- a-SiO<sub>2</sub> slab with 4.1 surface OH per nm², reaction C4H10O3P* + H* → BuPO3H2 at a full inhibitor layer of butylphosphonic acid (bound by BuPO3H2 + OH* → PC4H10O3* + H2O; 3.4 per nm²), 1.45 nm² cell: transition-state theory on rev-vdW-DF2//r²SCAN+rVV10 (remark: r2SCAN+rVV10 missed its lab check on layers' densities and losses; one patch of a glass that a learned potential made; the slab has a lower form) Arrhenius activation energy of the forward reaction at 250 °C 2.07 eV, log10[k₊ (s⁻¹)] for the forward reaction at 250 °C -6.2
- hexagonal BN, Na interstitial: DD-RSH-CAM (remark: a lower state may be missing; this method missed its lab check on levels) emission linewidth at 300 K for hole capture by the 0 charge state 0.74 eV
- gas-phase reaction Bi(NMe2)3 → BiH(NMe2)2 + MeN=CH2: r²SCAN-D4//PBE0-D3(BJ) (remark: not checked against measurements) single-step barrier height in enthalpy at 298 K 168.9 kJ/mol
- alpha-Si<sub>3</sub>N<sub>4</sub>, Pt interstitial: r²SCAN with HSE06 band edges (remark: a lower state may be missing; a further charge may be stable) maximum stable charge state 2 e
- Rh(211) with adsorbed CCCHO: rev-vdW-DF2 d(C_ads–Rh_surf), shortest 2.02 angstrom, d(O_ads–Rh_surf), shortest 2.13 angstrom, max. C-C bond length (adsorbate) 1.44 angstrom, C–H bond length in the adsorbate 1.11 angstrom, C–O bond length in the adsorbate 1.26 angstrom
- tetragonal (P42/nmc) ZrO2 with Al on 18.8% of the cation sites and compensating vacancies on 4.69% of the O sites, stress-free, one quasi-random Zr26Al6O61 cell: r²SCAN+rVV10 (remark: not checked against measurements; the tetragonal cell is distorted, and is tetragonal only on average) VRH bulk modulus 181 GPa, shear modulus (Voigt–Reuss–Hill average) 66 GPa
- monoclinic HfO<sub>2</sub> (space group #14), Be on the Hf site, net spin 1 μB at charge -1 and 0 μB at charge -2: HISS + one-dimensional multiphonon theory with HSE06 coupling (remark: it has rearranged away from the named sites; one charge is never the lowest (negative U); the host also self-traps holes; from an extrapolated curve; near or past the s-wave limit, so it only shows fast capture; such values missed their lab check badly, and real capture can be far faster) direct multiphonon hole capture cross-section at 300 K, charge state -2 5e-13 cm²
- tetragonal (P42/nmc) Hf0.5Zr0.5O2 with S on 6.25% of the anion sites, stress-free, one quasi-random Hf16Zr16O60S4 cell: HSE06 hybrid DFT (remark: the same calculation in r2SCAN+rVV10 missed its lab check; the tetragonal cell is distorted, and is tetragonal only on average) mean static k value at fixed strain 43.0, smallest principal component of the clamped static dielectric tensor 20.9, second-largest principal static permittivity at constant strain 35.9, maximum principal static dielectric constant, strain-clamped 72.1
- the aqueous cleavage of the Si-Cl bond of Si(OSiH3)(OH)2-Cl (a cluster model of SiO2 with leftover Cl) by water (helped by HF), 3 further explicit waters, etchant at 1 mol/L, an alternative to the lowest path found, direct path with no adduct: ωB97M-V/C-PCM//B3LYP-D4 (remark: this method missed its lab check) ΔG‡(25 °C, largest rise from reactants or any earlier minimum) 52.0 kJ/mol
- Y/F co-doped Hf<sub>0.5</sub>Zr<sub>0.5</sub>O<sub>2</sub> (antipolar o-phase, Pbca, 6.25% Y on cation sites, 3.12% F on anion sites), stress-free, one quasi-random Hf15Zr15Y2O62F2 cell: r2SCAN meta-GGA (remark: not checked against measurements) smallest pseudocubic lattice constant 5.044 angstrom, intermediate edge length of the pseudocubic cell 5.105 angstrom, length of the longest pseudocubic cell edge 5.266 angstrom
- hexagonal AlN (space group #186), single Al vacancy at a mixed ⟨c+a⟩ TD, Burgers vector 1/3⟨11-23⟩, line along [0001], glide plane (1-100), lowest core structure found, one defect per 10.0 Å of line: HSE06 on r²SCAN geometries (remark: the same calculation in r2SCAN missed its lab check in Si; the core shifts or is rebuilt, so it depends on the defects' spacing; may not be converged with the cell's size) binding energy to the dislocation (positive = attractive) at a Fermi level 1.35 eV above the VBM 7.03 eV, binding energy to the dislocation (positive = attractive) at a Fermi level 4.15 eV above the VBM 4.49 eV
- gas-phase dissociative ionization e⁻ + ZrF4(PMe3) → ZrF3(PMe3)⁺ + F + 2 e⁻: r²SCAN-D4//ωB97X-D3(BJ) (remark: not checked against measurements) thermochemical threshold E<sub>th</sub>(0 K) 12.11 eV
- clean Ru(0001), surface Ru atom (bonded to 9 Ru, and to 2 C and Cr of the adsorbate; 0.1 Å above the adsorbate-free surface's top heavy atom; one of 2 alike) beside reacted Cr(CO)6 (split into C4CrO4 (on Ru) and 2 × CO (on Ru)), coverage 0.99 per nm²: r²SCAN+rVV10 (remark: other products may be lower) shortest Ru–Ru bond 2.64 angstrom, maximum Ru–Ru bond length 2.79 angstrom, shortest Ru–C_ads bond distance 2.08 angstrom, Ru-C bond length to adsorbate (max) 2.28 angstrom, Ru–Cr(ads) bond length 2.72 angstrom
- a shorted capacitor of polar (Pca21) HfO2 (001) between N-ended TaN(111) electrodes, 8 cation planes thick, rock-salt TaN strained to fit the film, abrupt single-domain model, polarization counted from cubic fluorite: TASK on r²SCAN+rVV10 geometries (remark: not checked against measurements; an electrode reconstructed) out-of-plane electric field E<sub>film</sub> (negative if opposed to the polarization P) 9.8 MV/cm
- amorphous In-Ga-Zn oxide (In:Ga:Zn = 2:1:3), O atom (neighbours Ga at 1.88 Å (which has 4 O), Zn at 1.98 Å (4 O), Zn at 2.12 Å (3 O), In at 2.29 Å (6 O); 2.55 Å from the defect) at an O vacancy holding two H (charge 0; as two H on metals; the missing O was bonded to 1 In, 1 Ga and 2 Zn; nearest metals Ga at 1.9 Å, Zn at 2.1 Å, Zn at 2.1 Å, In at 2.4 Å and Zn at 3.3 Å): r²SCAN ΔSCF (remark: not checked against measurements; a learned potential made the glass) ΔBE(O 1s) relative to the O mean in the defect-free film 0.36 eV
- low-density a-InGaZnO<sub>4</sub> (ρ = 5.53 g/cm³), Ga atom (bonded to 4 O; 3.62 Å from the defect) at interstitial H (charge -1; as a hydroxyl; nearest metals Ga at 2.4 Å, In at 2.8 Å, In at 2.8 Å, Ga at 2.9 Å and Zn at 2.9 Å): LAK on r²SCAN geometries (remark: such values missed their lab check; a learned potential made the glass; it may ionize in a larger cell; metals trap two of the electrons, and in HSE06 such forms are almost never as stable as charge +1; includes a lasting rearrangement of the glass; the sign means little, as η is near 1) ⁷¹Ga quadrupole coupling C_Q (eQV_zz/h) 14.9 MHz